{"formula": "orthorhombic MgIrIn2 intermetallic", "sg": "No. 63", "case": "(041)-oriented surface", "xc": "DFT-r2SCAN", "work function [eV]": 3.23}
{"formula": "Ag2CdSnTe4", "sg": "I-42m", "case": "(001) surface", "xc": "DFT-r2SCAN", "surface energy [J/m²]": 0.20}